Simulation summary

PBEsol gives a thin film exposing the (111) face of AuBi2 intermetallic (thickness t ≈ 8 Å) an average DOS within approximately ±0.2 eV of the Fermi level of 0.477 states/eV per atom.